Q: What does RPBE//rev-vdW-DF2 give for CH₃CH₂OH on the Ru(0001) surface at a p-cymene precoverage of 0.6 molecules nm⁻² (1.59 nm² cell, cymene: p-cymene) (remark: the same calculation in rev-vdW-DF2 missed its lab check on clean surfaces; the clean surface's cell may differ in width)?
A: The change in E_ads with respect to the pristine surface (positive = less strongly bound) is 0.11 eV.